rhombohedral InFe3O6 (R3), Mn at the Fe position (site 3 of 3), 1 of 12 replaced by PBEsol (remark: doubtful) → ΔE_sub -1.26 eV
triclinic SiPCl (P1), Se at the Cl position, 1 of 10 replaced by PBE+D3(BJ) → ΔE_sub 0.88 eV
trigonal hafnium ditelluride (HfTe2) (P-3m1), Bi at the Te position, 1 of 18 replaced by optB88-vdW (remark: doubtful: it includes the strain energy of another functional's geometry) → ΔE_sub 1.74 eV
2H-MoSe2 (P63/mmc), W substituting for Mo, 1 in 8 by r²SCAN+D3(BJ) → ΔE_sub 0.40 eV
trigonal La3YO6 (P3m1), F at the O position (site 3 of 6), 1 of 18 replaced by LDA → ΔE_sub 0.93 eV
cubic Ga4PN3 (P-43m), Si at the N position, 1 of 12 replaced by PBE → ΔE_sub 2.25 eV
β-GaSe (P63/mmc), Si substituting for Ga, 1 in 16 by optB88-vdW (remark: doubtful: it includes the strain energy of another functional's geometry) → ΔE_sub 1.79 eV
Mg3CuO4 (Pm-3m), Fe substituting for Mg, 1 in 12 by r2SCAN → ΔE_sub 3.33 eV
willemite-II silicon nitride (I-43d), O at the N position, 1 of 16 replaced by r²SCAN+D4 (remark: doubtful: it includes the strain energy of another functional's geometry) → ΔE_sub 1.33 eV
face-centered cubic cobalt, substitutional Au, 1 of 27 replaced by r2SCAN (remark: doubtful: it includes the strain energy of another functional's geometry) → ΔE_sub 1.05 eV
wurtzite zinc sulfide, P at the S position, 1 of 18 replaced by revPBE → ΔE_sub 2.54 eV
trigonal silicon carbide (SiC) (P3m1), P at the C position (site 4 of 5), 1 of 20 replaced by PBEsol (remark: doubtful) → ΔE_sub 2.48 eV
cubic ordered Zn0.25Cd0.75O (P-43m), Mg at the Zn position, 1 of 4 replaced by r2SCAN → ΔE_sub -2.55 eV
trigonal Ga3P2As (P3m1), S at the P position (site 2 of 2), 1 of 8 replaced by PBEsol → ΔE_sub 0.43 eV
hexagonal KNbSe2 (P63/mmc), Br at the Se position, 1-in-16 doping, with -2% equibiaxial strain parallel to (0001) by PET-OMAD-S (machine-learned potential) → ΔE_sub 0.83 eV
tetragonal LiBeAs (P4/nmm), Se at the As position, 1 of 8 replaced by PBEsol (remark: doubtful) → ΔE_sub 0.41 eV
Sn2GeSi3N8 (Pm), Bi substituting for Si (site 3 of 3), 1 in 6 by PBE+D3 (remark: doubtful: it includes the strain energy of another functional's geometry) → ΔE_sub 6.35 eV
orthorhombic ordered CoNiSi3.5Ge0.5 (Fmm2), In at the Si position (site 1 of 5), 1 of 14 replaced by PBEsol (remark: doubtful: it includes the strain energy of another functional's geometry) → ΔE_sub 1.64 eV
rhombohedral ordered In1.5Ga0.5O3 (R3), Ge at the In position (site 3 of 3), 1 of 12 replaced by PBE → ΔE_sub 0.62 eV
hexagonal KCaCO3F (P-6m2), Rb at the K position, 1 of 4 replaced by PBE+D3 (remark: doubtful: it includes the strain energy of another functional's geometry) → ΔE_sub 0.10 eV
ordered In0.5Ga0.5Se, Pb at the Ga position in a sheet, 1 of 9 replaced by PBEsol → ΔE_sub 1.32 eV
Ge2Sb4SeTe7 (P1), Bi substituting for Sb (site 3 of 4), 1 in 8 by SevenNet-l3i5 (machine-learned potential) (remark: doubtful: it includes the strain energy of another functional's geometry) → ΔE_sub -0.23 eV
In3La3TlGa2 (P3), Pb substituting for Ga (next to 3 In and 6 La), 1 in 6 by r2SCAN → ΔE_sub 0.00 eV
tetragonal BVS4 (I-4), Ti at the vanadium position, 1 of 5 replaced by PET-OMat-S (machine-learned potential) (remark: doubtful: it relaxed to a cell whose proportions differ from the given one's by over 8%) → ΔE_sub -0.35 eV
cubic Mn6Ni16P7 (Fm-3m), Cl at the P position (site 1 of 2), 1 of 7 replaced by PBEsol → ΔE_sub 4.04 eV
KCu4S3 (P4/mmm), C substituting for S (4-fold site), 1 in 12 by r2SCAN → ΔE_sub 4.23 eV
tetragonal CoAgAl2 (P4/mmm), Pb at the Al position, 1 of 16 replaced by PET-OMat-S (machine-learned potential) → ΔE_sub 2.43 eV
tetragonal YFe2Si2 (I4/mmm), In at the Si position, 1 of 10 replaced by PBEsol → ΔE_sub 2.87 eV
triclinic ordered Si0.75Ge2.25N4 (P1), Al at the Ge position (site 2 of 9), 1 of 9 replaced by RPBE (remark: doubtful: it includes the strain energy of another functional's geometry) → ΔE_sub -0.95 eV
trigonal ordered PtSSe0.5Te0.5 (P3m1), P at the Se position, 1 of 4 replaced by r²SCAN+rVV10 (remark: doubtful: it includes the strain energy of another functional's geometry) → ΔE_sub 0.25 eV
monoclinic ordered WGe0.5Si1.5 (P2/m), Zn at the Ge position, 1 of 4 replaced by PBEsol → ΔE_sub 0.37 eV
stishovite (silica) (P42/mnm), Ag at the Si position, 1 of 8 replaced by PBE (remark: doubtful: it includes the strain energy of another functional's geometry) → ΔE_sub 10.52 eV